Task: estimate the DD-PBE0 on HSE06 geometries result for boron incorporated on the carbon sublattice next to nitrogen incorporated on the carbon sublattice in beta-SiC (3C polytype, charge +1, spin 1/2, about Cs symmetry, nucleus: Si with 4 C at 1.88 to 1.90 Å, 4.76 Å from the atom with the most spin, mean of 2 alike) (remark: the isotropic part lacks core polarization).
Answer: isotropic hyperfine constant a(²⁹Si) -1.41 MHz and silicon-29 dipolar hyperfine coupling constant (A∥ − A_iso)/2 -2.79 MHz